Simulation summary

Crystal	Symmetry	Case	Theory	Remark	Result
tetragonal Fe<sub>3</sub>Co<sub>4</sub>Ga intermetallic	P4/mmm	neutral Ga-on-Co antisite defect (Ga<sub>Co</sub>), 32-atom host supercell, chemical potentials taken from the elemental phases	PBEsol	-	defect formation energy 0.56 eV
tetragonal nickel boride Ni<sub>3</sub>B(110) surface	I-4	t<sub>film</sub> = 11.8 Å	SOGGA	doubtful: it includes the strain energy of another functional's geometry	surface energy 2.51 J/m2
orthorhombic UBC(100) surface	Cmcm	t<sub>film</sub> = 7.2 Å	r2SCAN	-	mean distance to the nearest neighbour 1.810 Å; distance between the film's outermost nuclei 5.204 Å; shortest distance between two atoms 1.579 Å
SrVCoP2	I-4m2	(100) surface, 3.8 Å film	r2SCAN	doubtful: it includes the strain energy of another functional's geometry	surface energy 1.19 J/m2
monoclinic ordered In<sub>0.6</sub>Al<sub>0.4</sub>P	C2	-	r2SCAN	-	lattice constant a 12.77 Å; lattice constant b 5.727 Å; lattice constant c 9.030 Å; density 3.924 g/cm³; mean distance to the nearest neighbour 2.422 Å; β of the conventional cell 134.8 °
Ba2Rh3PdSb4	P-4m2	neutral Sb-on-Rh antisite (5-fold site), 30-atom cell, from the pure elements	PBEsol	-	defect formation energy 1.00 eV
orthorhombic K<sub>2</sub>SiAs<sub>2</sub>	Ibam	-	r2SCAN	-	calculated band gap 1.33 eV
monoclinic Rb<sub>2</sub>Na<sub>2</sub>Pb<sub>4</sub>Sb<sub>3</sub>As	Cm	-	HSE06	-	calculated band gap 0.58 eV